Simulation summary

Task: estimate the DD-RSH-CAM result for Cr on Sc's site in cubic Sc2O3 (Ia-3) (on the 8a site with 6 O neighbours at a mean 2.12 Å) (remark: this charge state isn't settled).
Answer: shortest Cr–O separation, defect charge -3 2.08 Å and Δr(Cr) from the lattice site, q = -3 0.05 Å

Q: What does DD-RSH-CAM give for Cr on Zr's site in ZrSiO4 (I41/amd) (remark: this charge state isn't settled)?
A: The shortest Cr–O separation, defect charge -2 is 2.16 Å, the Δr(Cr) from the lattice site, q = -2 is 0.01 Å, the shortest Cr–O separation, defect charge -4 is 2.14 Å and the Δr(Cr) from the lattice site, q = -4 is 0.04 Å.